DFT results

Compound & Case & Functional & Remark & Result \\
\hline
CH2C/Ru(10-15) & - & r²SCAN+rVV10//rev-vdW-DF2 & the same calculation in rev-vdW-DF2 missed its lab check & E_f (vs. CH4(g), H2(g)) 1.25 eV \\
TaCp(CO)2 adsorbed on N-terminated ε-TaN(10-11) & - & optB88-vdW//rev-vdW-DF2 & the same calculation in rev-vdW-DF2 missed its lab check & E_f (vs. Ta(s), CH4(g), H2O(g), H2(g)) 4.65 eV \\
CH3C(O)CC(CH3)O adsorbate on Ru/Si-terminated RuSi(110) in the CsCl structure & - & r²SCAN+rVV10//rev-vdW-DF2 & the same calculation in rev-vdW-DF2 missed its lab check & ΔE_form with CH4, H2O and H2 gases as the energy reference 5.43 eV \\
interstitial Cl in amorphous In-Ga-Zn oxide (In:Ga:Zn = 2:3:1) & at a site where it rests at charge -1 as a chloride ion, with Cl bonded to Zn at 2.39 Å, In at 2.92 Å, Fermi level at the conduction band minimum, against ½Cl2 & r²SCAN & a learned potential made the glass; not checked against measurements; one site in one model & charged-state formation energy (q = -1) -1.30 eV \\
N2 molecule at an interstitial site in amorphous InGaZnO with an In:Ga:Zn ratio of 10:1:1 & at a site beside a void where it rests at charge 0 as an N2 molecule, with N bonded to Zn at 2.47 Å, and N bonded to In at 2.63 Å, Fermi level at the conduction band minimum, against N2 gas & HISS & a learned potential made the glass; not checked against measurements; without dispersion; one site in one model & charged-state formation energy (q = 0) 1.10 eV \\
one added water molecule (whole or as two hydroxyls) in amorphous In-Ga-Zn oxide (In:Ga:Zn = 1:4:1) & at a site beside a void where it rests at charge 0 as two hydroxyls, with O bonded to Ga at 2.01 Å, In at 2.11 Å, and O bonded to Ga at 1.93 Å, In at 2.33 Å, Fermi level at the conduction band minimum, against water vapour & HSE & a learned potential made the glass; not checked against measurements, and a related check on crystals missed; without dispersion; one site in one model & charged-state formation energy (q = 0) -0.51 eV \\
Mo(N(CH3)2)2 adsorbed on Mo(110) & - & rev-vdW-DF2 & this method missed its lab check & E_f (vs. Mo(s), CH4(g), NH3(g), H2(g)) 1.75 eV \\
V_O near the a-Al2O3/a-InGaZnO4 interface & interface 2, depth 3.9 Å into a-InGaZnO4, CN(Ga) = 3, CN(Zn) = 1, Fermi energy at the a-InGaZnO4 VBM, molecular O2 as reference & HSE & one site in one model; not checked against measurements & ΔHf (q = 0) 4.01 eV \\